Simulation summary

formula & symmetry & system & theory & result \\
\hline
Zn$_{3}$PbSe$_{2}$Te$_{2}$ & Cm & fixed CdZn$_{3}$Se$_{2}$Te$_{2}$ cell & PBEsol & lowest zone-centre optic mode frequency (negative when imaginary) 18.70 1/cm \\
UNa$_{3}$O$_{4}$ & I4/mmm & - & MACE-MPA-0 (machine-learned potential) & lowest zone-centre optic mode frequency (negative when imaginary) -46.93 1/cm \\
Cu$_{3}$YSb$_{2}$ & P-3m1 & - & PBEsol & lowest zone-centre optic mode frequency (negative when imaginary) 59.99 1/cm \\
CdZn2HgSeTe3 & Cm & +1% biaxial strain in the (001) plane & HSE06 & lowest zone-centre optic mode frequency (negative when imaginary) 27.96 1/cm \\
Mo$_{2}$InRbO$_{8}$ & P-3m1 & - & PBEsol & lowest zone-centre optic mode frequency (negative when imaginary) 18.50 1/cm \\
GaInSc$_{2}$O$_{6}$ & P-3m1 & at 1.5 GPa & PBEsol & lowest zone-centre optic mode frequency (negative when imaginary) 68.95 1/cm \\
stannite SnHgCu$_{2}$S$_{4}$ & - & ε = +2% along [110], all other strain components zero & PBEsol & lowest zone-centre optic mode frequency (negative when imaginary) 45.43 1/cm \\
AgAl4 & R-3m & -2% uniaxial strain along [11-20] & PET-OMAD-S (machine-learned potential) & lowest zone-centre optic mode frequency (negative when imaginary) 71.40 1/cm \\
SrNiCu2 & R3m & - & PBEsol & lowest zone-centre optic mode frequency (negative when imaginary) 65.37 1/cm; ρ$_{ab}$ (phonon-limited, 300 K) 4.742 micro-ohm cm; c-axis electron-phonon resistivity at 300 K 15.64 micro-ohm cm; λ$_{ep}$ 0.135; conduction-electron mean free path at 300 K 21.94 nm \\
ZrHfN$_{2}$O & I4mm & - & LDA & lowest zone-centre optic mode frequency (negative when imaginary) 162.2 1/cm \\
SrCO3 & R3m & - & SevenNet-0 (machine-learned potential) & lowest zone-centre optic mode frequency (negative when imaginary) 89.51 1/cm \\
PdF$_{4}$ & Fdd2 & biaxially strained by +1.6% in the (001) plane & r²SCAN+D3(BJ)-ATM & lowest zone-centre optic mode frequency (negative when imaginary) 64.64 1/cm \\